Task: estimate the DFT-PBE result for CuGe3Te4 (space group Cmmm, no. 65) (pressurized to 2 GPa).
Answer: density of electronic states g(E) within roughly 0.2 eV on either side of the Fermi level 0.400 states/eV per atom

Task: estimate the DFT (LDA) result for Hf2RhGa (space group Pmmm, no. 47).
Answer: density of electronic states g(E) within roughly 0.2 eV on either side of the Fermi level 0.843 states/eV per atom and mean Fermi velocity ⟨vF⟩ 3.868 10⁵ m/s

Task: estimate the DFT-r2SCAN result for VW3MoC4N (space group Cm) (+2.25% uniaxial strain along [100], other dimensions held).
Answer: density of electronic states g(E) within roughly 0.2 eV on either side of the Fermi level 0.143 states/eV per atom, strain energy 13.24 meV/atom and σ (uniaxial, tension positive) 18.42 GPa

Q: What does DFT-r2SCAN give for GeTiN2 (space group R-3m, no. 166) (remark: doubtful)?
A: The density of electronic states g(E) within roughly 0.2 eV on either side of the Fermi level is 0.122 states/eV per atom.

Q: What does SCAN give for TiPd2Zn (space group P4/mmm)?
A: The density of electronic states g(E) within roughly 0.2 eV on either side of the Fermi level is 0.717 states/eV per atom and the mean Fermi velocity ⟨vF⟩ is 3.356 10⁵ m/s.

Q: What does DFT-PBE give for LuB6 (space group Pm-3m, no. 221)?
A: The density of electronic states g(E) within roughly 0.2 eV on either side of the Fermi level is 0.118 states/eV per atom, the Hill-averaged shear modulus GH is 58.01 GPa, the Hill-averaged Young's modulus is 156.4 GPa, the elastic constant C11 is 440.7 GPa, the elastic constant C12 is 37.14 GPa and the elastic constant C44 is 16.18 GPa.

Q: What does DFT (LDA) give for TaNbC2 (space group P4/mmm) (on the lattice of TaNbN2) (remark: doubtful)?
A: The density of electronic states g(E) within roughly 0.2 eV on either side of the Fermi level is 0.316 states/eV per atom.

Task: estimate the DFT-PBEsol result for PdSn4 (space group Ccce, no. 68) (-1.5% axial strain in the [001] direction).
Answer: density of electronic states g(E) within roughly 0.2 eV on either side of the Fermi level 0.354 states/eV per atom, strain energy 1.496 meV/atom and σ (uniaxial, tension positive) -1.184 GPa

Task: estimate the DFT-PBEsol result for ScNbSi (space group Fmmm, no. 69).
Answer: density of electronic states g(E) within roughly 0.2 eV on either side of the Fermi level 0.602 states/eV per atom

Task: estimate the LDA (VWN) result for PtNiSi2 (space group Pmn21, no. 31).
Answer: density of electronic states g(E) within roughly 0.2 eV on either side of the Fermi level 0.272 states/eV per atom

Q: What does DFT (LDA) give for BiVSe4 (space group P-6m2, no. 187) (remark: doubtful: the cell isn't fully relaxed)?
A: The density of electronic states g(E) within roughly 0.2 eV on either side of the Fermi level is 0.944 states/eV per atom and the largest local magnetic moment (spin contribution) is 0.000 μ_B.

Task: estimate the revTPSS result for Cu2ZnPbO4 (space group P-3m1, no. 164).
Answer: density of electronic states g(E) within roughly 0.2 eV on either side of the Fermi level 0.581 states/eV per atom, spin polarization near EF -40.48 % and largest local magnetic moment (spin contribution) 0.202 μ_B

Q: What does revPBE give for trigonal BaSi2 (space group P-3m1, no. 164) (ε_biax = -4.5% in the (0001) plane, all other strains zero)?
A: The density of electronic states g(E) within roughly 0.2 eV on either side of the Fermi level is 0.303 states/eV per atom, the mean Fermi velocity ⟨vF⟩ is 5.717 10⁵ m/s, the strain energy is 51.05 meV/atom and the mean in-plane stress σ∥ (positive = tensile) is -7.759 GPa.

Task: estimate the optB88-vdW result for Ti2NbCN2 (space group Imm2, no. 44) (keeping the Zr2NbCN2 lattice).
Answer: density of electronic states g(E) within roughly 0.2 eV on either side of the Fermi level 0.449 states/eV per atom

Q: What does PBE+D3(BJ) give for MoVS3Se (space group P3m1, no. 156)?
A: The density of electronic states g(E) within roughly 0.2 eV on either side of the Fermi level is 0.338 states/eV per atom, the spin polarization near EF is -45.85 % and the largest local magnetic moment (spin contribution) is 0.681 μ_B.

Task: estimate the DFT-PBEsol result for Hf3BC2 (space group I4/mmm, no. 139) (pressurized to 16 GPa).
Answer: density of electronic states g(E) within roughly 0.2 eV on either side of the Fermi level 0.254 states/eV per atom